monoclinic W3GaAl3Ge2(201) slab in #5 | r²SCAN | work function: 4.59 eV
Sc3Te2Se2 in C2/m, (31-1) surface | r²SCAN | work function: 3.98 eV
Ca2Pt2Ge in C2/c, (111) surface | r²SCAN | work function: 2.61 eV
rhombohedral Sc2ZrC2(0001) slab in #166 | r²SCAN | work function: 4.21 eV
orthorhombic GdRhTe(211) slab in #62 | r2SCAN+rVV10 | work function: 3.71 eV
trigonal SrGe2(11-22) slab | r²SCAN | work function: 3.12 eV
A15 Mo3Ge in Pm-3n, (111) surface | r²SCAN | work function: 4.14 eV
Lu3Si4 in Immm, (110) surface | r²SCAN | work function: 3.82 eV
hexagonal Sr5Bi3(11-21) slab in #193 | PBEsol | work function: 2.47 eV
orthorhombic Mo2IrB2(010) slab in #58 | r²SCAN | work function: 5.22 eV
tetragonal Pd3Cu2(110) slab in #123 | r²SCAN | work function: 4.97 eV
TiMn2 Laves phase(10-10) slab | r²SCAN | work function: 4.07 eV
face-centered cubic Al(100) slab | r2SCAN+rVV10 | work function: 4.37 eV [experiment: work function 4.2 eV (fcc, single crystal, (100) face)]
tetragonal HfRhCu2(112) slab in #139 | r2SCAN+rVV10 | work function: 4.64 eV
Sc2WRu3 in Cmmm, (010) surface | r²SCAN | work function: 4.00 eV
Y6InSi2 in Immm, (110) surface | r²SCAN | work function: 3.58 eV